Within LDA, the (001) surface plane of rocksalt SiC (space group Fm-3m, No. 225) (t_film = 12.2 Å) is found to have a work function of 4.80 eV. Experimentally, SiC (phase not stated) has a work function of 3.5 eV (thermionic emission).